Calculated properties

Q: What does SevenNet-0 (machine-learned potential) give for MoWAl2N4 (P3m1) (+0.75% uniaxial strain along [0001])?
A: The average volume per atom is 11.6 Å³ per atom.

Task: estimate the RPBE result for Cu (Fm-3m).
Answer: mean density of states in a window of roughly ±0.2 eV centred on E<sub>F</sub> 0.313 states/eV per atom, avg. Fermi velocity v<sub>F</sub> 10.70 10⁵ m/s, arithmetic mean of the Voigt and Reuss shear moduli 47.26 GPa, Hill-averaged Young's modulus 126.0 GPa, c<sub>11</sub> 158.2 GPa and c<sub>12</sub> 108.9 GPa
In the lab, it shows a shear modulus of 46 GPa (fcc), a Young's modulus of 117 GPa (fcc), a C11 of 169 GPa (fcc) and a C12 of 121 GPa (single crystal, 300 K).

Q: What does DFT (LDA) give for BaPbO3 (Imma) (-1.5% uniaxial strain along [100], other dimensions held) (remark: doubtful)?
A: The harmonic mean of the directional hole effective masses is 1.529 mₑ.

Task: estimate the PET-OMAD-S (machine-learned potential) result for AlCu (R-3m) (+1% uniaxial strain along [0001]).
Answer: strain-induced change in total energy 1.268 meV atom⁻¹ and uniaxial stress (+ tensile, − compressive) 2.941 GPa

Task: estimate the DFT-PBEsol result for PbSi3C4 (Amm2) (Imm2 order).
Answer: mass per unit volume 5.836 g/cm3, mean nearest-neighbour (NN) spacing 1.927 Å, lattice parameter a 3.233 Å, cell length b 6.505 Å and c 9.185 Å

Task: estimate the DFT-PBEsol result for In<sub>2</sub>NiSn intermetallic (#123).
Answer: mean density of states in a window of roughly ±0.2 eV centred on E<sub>F</sub> 0.497 states/eV per atom and avg. Fermi velocity v<sub>F</sub> 7.342 10⁵ m/s

Q: What does BLYP give for CrZrHfN<sub>3</sub> (chromium zirconium hafnium nitride) (#107)?
A: The average volume per atom is 11.7 Å³ per atom.

Q: What does DFT-PBE give for CaAgCoAs<sub>2</sub> (calcium silver cobalt arsenide) (#119) (-1% equibiaxial strain in (001))?
A: The average volume per atom is 19.1 Å³ per atom.

Q: What does DFT (LDA) give for Ba4HfZr3O12 (Im-3m) (-1% biaxial strain in the (001) plane)?
A: The mass per unit volume is 7.028 g/cm3, the mean nearest-neighbour (NN) spacing is 2.228 Å, the shortest O–neighbor distance in the first coordination shell is 2.044 Å, the distance from oxygen to the furthest atom in its first coordination sphere is 2.099 Å and the lattice strain perpendicular to the (001) planes is 0.515 %.

Task: estimate the DFT-PBEsol result for yttrium nickel borocarbide (YNi<sub>2</sub>B<sub>2</sub>C) (#139) (-3% strain applied along the [001] axis).
Answer: computed band gap E<sub>g</sub> 0.00 eV
Experiment gives unstrained YNi2B2C (I4/mmm) a band gap of 0 eV (a metal, no gap).

Q: What does DFT-PBEsol give for silica (SiO<sub>2</sub>) (#15) (ε = +1.6% along [001], all other strain components zero)?
A: The electron effective mass m* is 0.55 mₑ.
Experimentally, SiO2 (amorphous) has an electron mass of 0.5 m_e (film, tunnelling effective mass, thermally grown thin oxide, Fowler-Nordheim tunnelling).

Task: estimate the SevenNet-0 (machine-learned potential) result for Sb<sub>2</sub>Ga<sub>2</sub>PAs<sub>3</sub> (#160) (remark: without LO-TO splitting).
Answer: top zone-centre optical mode 266 cm⁻¹